Computed values

Q: What does PET-OMat-S (machine-learned potential) give for TiWV2O8 [P2, No. 3] (1/1 superlattice)?
A: The bulk modulus K is 185 GPa.

Q: What does PET-OMat-S (machine-learned potential) give for MnCoSi [P63/mmc]?
A: The formation energy is -0.43 eV/atom.

Q: What does PET-OMat-S (machine-learned potential) give for ordered Mo3Si0.5Ge0.5 [Pm-3, No. 200] (1/1 superlattice)?
A: The θD from the mean sound velocity is 475.8 K.

Q: What does PET-MAD-S 1.6 (machine-learned potential) give for In2Ga2P2SbAs [P3m1, No. 156] (1/1 superlattice)?
A: The θD from the mean sound velocity is 270.9 K.

Q: What does PBE+D3(BJ) give for a 2D sheet of gallium telluride?
A: The unit-cell parameter a is 4.072 Å, the average nearest-neighbor distance ⟨dNN⟩ is 2.561 Å and the z_max − z_min of the atomic positions is 5.016 Å.

Q: What does LDA give for ordered TiSi0.5Ge0.5 [Pmmm, No. 47]?
A: The atomic volume is 14.5 A^3/atom.

Q: What does BLYP give for a 2D sheet of WSeTe (bilayer, one layer rotated by 180°, Te directly above W) (remark: doubtful)?
A: The E_vac − E_CBM is 4.36 eV.

Task: estimate the PET-OMat-S (machine-learned potential) result for SrEuTl4 [P-6m2] (1 + 1 superlattice).
Answer: bulk modulus K 28 GPa

Q: What does PW91 give for platinum?
A: The density of states N(E) averaged over approximately EF ± 0.4 eV is 1.551 states/eV per atom.

Q: What does LDA give for K4Cl2IBr [P2/m] (3 + 3 superlattice)?
A: The effective mass of electrons is 0.37 mₑ.

Task: estimate the PBE result for Sc2TaNbRu2Fe2 [Pma2, No. 28] (2/2 superlattice).
Answer: magnetic moment 0.03 μB per atom

Task: estimate the GW (G0W0@PBE) result for rutile (titanium dioxide).
Answer: theoretical electronic band gap 3.14 eV
In the lab, it shows a band gap of 3.0 eV (rutile).